DFT results

an optimally tuned hybrid with spin-orbit coupling run on monoclinic RbSc(SO4)2 (space group C2/m) finished: theoretical VBM–CBM gap = 9.16 eV
r²SCAN run on ScRu2Si (space group Fm-3m) finished: theoretical VBM–CBM gap = 0.00 eV
r²SCAN+rVV10 run on AlHSe (space group Pnnm) finished: theoretical VBM–CBM gap = 3.53 eV
HSE06 run on cubic CaZrO3 (space group Pm-3m) finished: theoretical VBM–CBM gap = 4.89 eV